crystal	symmetry	case	functional	remark	result
Nd3CuSnS7	P63	-	DFT (r2SCAN)	-	ε_elec from r2SCAN 7.03
RbTlO2	R-3m	temperature: 300	PET-OMAD, anharmonic (SCPH) (on a structure that the potential relaxed and DFT didn't)	-	lowest static phonon frequency in the supercell at room temperature (SCPH, machine-learned potential) 38 1/cm; static frequency of the softest cell-doubling mode at room temperature (SCPH, machine-learned potential) 38 1/cm; lowest static optical phonon frequency at Γ, if that mode is polar (SCPH, ML potential, 300 K) 69 1/cm; σ^A(300 K) from SCPH using an ML potential 0.29; MLIP-based SCPH lattice vibrational free energy at room temperature -13.0 meV/atom; dynamical stabilization temperature (SCPH, machine-learned potential) 0.0 K
TlSbO3	R-3	-	DFT (r2SCAN)	-	electron effective mass m* 1.19 m0
Sc2HfSe4	C2/m	-	r²SCAN+rVV10	-	D_calc 6.12 g/cc; energy above the convex hull of competing phases 58 meV/atom; cohesive energy E_c 5.45 eV/atom; density of states at the Fermi level 0.21 per eV per atom
BaIr2B2	Fddd	-	DFT (r2SCAN)	-	mean atomic volume 16.1 Å3/atom
CsLaO2	P63/mmc	-	Slack's formula on r²SCAN's elastic constants	-	κ_L (Slack, 300 K) 3.0 W m⁻¹ K⁻¹
ScO(OH)	Cmc21	-	DFT (r2SCAN)	without LO-TO splitting	top zone-centre optical mode 3353 1/cm
LuZn12	I4/mmm	-	PBEsol, at 300 K with vibrations	-	V(300 K) from PBEsol including phonons 14.95 Å3/atom